When the (0 1 0) surface of Ru2Lu3Ge3 (space group Cmcm, no. 63) (10.5 Å film) is calculated with DFT-r2SCAN, the mean distance to the nearest neighbour is 2.629 Å, the distance between the film's outermost nuclei is 8.470 Å and the shortest distance between two atoms is 2.436 Å.
When the (1 0 0) surface of CuTiGeSi (space group P4/nmm, no. 129) (10.8 Å film) is calculated with DFT-r2SCAN, the mean distance to the nearest neighbour is 2.492 Å, the distance between the film's outermost nuclei is 9.506 Å and the shortest distance between two atoms is 2.414 Å.
We ran DFT-r2SCAN on the (1 0 0) surface of PdLaSi (space group I41md, no. 109) (8.5 Å film) and found that its mean distance to the nearest neighbour is 2.634 Å, its distance between the film's outermost nuclei is 6.500 Å and its shortest distance between two atoms is 2.333 Å.
We ran DFT-r2SCAN on the (1 0 0) surface of Ag2LaSi2 (space group I4/mmm, no. 139) (6.4 Å film) and found that its mean distance to the nearest neighbour is 2.596 Å, its distance between the film's outermost nuclei is 4.496 Å and its shortest distance between two atoms is 2.304 Å.